With r2SCAN, we obtain for cubic Mn₃Co₃Al₂ (Pn3̄m) a net moment of 0.75 μB per atom.

Calculations on rhombohedral CuMgScS₃ (R3m) with HSE06 yield a net moment of 0.00 μB per atom.

With r2SCAN, we obtain for Eu2CdN2 (I4/mmm) a net moment of 0.00 μB per atom.

Calculations on trigonal Cs₃AcV₂O₈ (P3̄m1) with r2SCAN yield a net moment of 0.00 μB per atom.

With r2SCAN, we obtain for tetragonal Fe₇Rh (P4/mmm) a net moment of 2.50 μB per atom.

Calculations on KVO2 (I-42d) with r2SCAN+U yield a net moment of 0.50 μB per atom.

With r2SCAN+rVV10, we obtain for rhombohedral BaMgS₂ (R3̄m) a net moment of 0.00 μB per atom.

Calculations on rhombohedral TlPaF₆ (R3̄m) with HSE06 yield a net moment of 0.00 μB per atom.

With r2SCAN+rVV10, we obtain for red bronze KMo₃O₉ a net moment of 0.00 μB per atom.

Calculations on orthorhombic YNi₃B (Imma) with r2SCAN yield a net moment of 0.00 μB per atom.

With r2SCAN, we obtain for LiNiZnAl (F-43m) a net moment of 0.00 μB per atom.

With r2SCAN+U, we obtain for trigonal BaNi₂TeO₆ (P3̄1m) a net moment of 0.00 μB per atom.

With HSEsol, we obtain for rhombohedral RbAgPdCl₆ (R3) a net moment of 0.00 μB per atom.

Calculations on orthorhombic WNi₂Ir (Pmn2₁) with r2SCAN yield a net moment of 0.00 μB per atom.

Calculations on Ra2FeMoO6 (P-6m2) with r2SCAN yield a net moment of 0.40 μB per atom.

With PBE, we obtain for TbMgCu (P-62m) (remark: 4f moments left out) a net moment of 0.00 μB per atom.

Calculations on cubic Ra₂NiPoO₆ (Fm3̄m) with r2SCAN+U yield a net moment of 0.00 μB per atom.

Calculations on LiMn(O2)(PO4) (P42/m) with r2SCAN+U yield a net moment of 0.00 μB per atom.

With r2SCAN, we obtain for hexagonal Y₃AuAl₅ (P6̄2m) a net moment of 0.00 μB per atom.

With vdW-DF-cx, we obtain for orthorhombic K₂PtSe₂ (Immm) a net moment of 0.00 μB per atom.

Calculations on orthorhombic CsLaCl₄ (Cmc2₁) with r2SCAN0 yield a net moment of 0.00 μB per atom.

With r2SCAN, we obtain for cubic Pt₂Tl (Fd3̄m) a net moment of 0.00 μB per atom.

Calculations on monoclinic Li₄ZrTiO₆ (C2) with r2SCAN yield a net moment of 0.00 μB per atom.

With r2SCAN, we obtain for hexagonal BaTlSn (P6₃/mmc) a net moment of 0.00 μB per atom.

Calculations on hexagonal Ta₂Mo₂BP (P6̄) with r2SCAN yield a net moment of 0.00 μB per atom.

With HSEsol, we obtain for rhombohedral Sr₂SeS (R3̄m) a net moment of 0.00 μB per atom.

Calculations on CuPtO2 (Pmna) with r2SCAN yield a net moment of 0.00 μB per atom.

With r2SCAN, we obtain for rhombohedral K₄ZnAs₂ (R3̄m) a net moment of 0.00 μB per atom.

Calculations on monoclinic Cu₂GaAlSe₄ (Pc) with r2SCAN yield a net moment of 0.00 μB per atom.

With r2SCAN, we obtain for tetragonal Ag₃CuF₆ (I4/m) a net moment of 0.00 μB per atom.

With r2SCAN, we obtain for TaNbReB (Amm2) a net moment of 0.00 μB per atom.

Calculations on orthorhombic CoAlVO₄ (Imma) with r2SCAN yield a net moment of 0.14 μB per atom.